DFT results

Ag₄NiCo (P4/mmm, #123), on the lattice of CoNiCu4 / r2SCAN / average nearest-neighbor distance ⟨dNN⟩ 2.462 Å / ⟨dNN⟩ (Ag site, 12-fold coordination) 2.531 Å
In₅GaAs₂Bi₄ (C2, #5), on the lattice of In5GaAs2Sb4 / r2SCAN / average nearest-neighbor distance ⟨dNN⟩ 2.637 Å / ⟨dNN⟩ (Bi site, 4-fold coordination) 2.828 Å
tetragonal barium peroxide (I4/mmm, #139), +1.5% shear strain between [001] and [110] / HSE06 / average nearest-neighbor distance ⟨dNN⟩ 1.877 Å / min. Ba–1NN distance 2.695 Å / longest Ba bond length in the first coordination shell 2.790 Å
Al₂Rh₃La (P6/mmm, #191), on the lattice of LaAg3Al2 / r2SCAN / average nearest-neighbor distance ⟨dNN⟩ 2.799 Å / ⟨dNN⟩ (Rh site, 8-fold coordination) 2.783 Å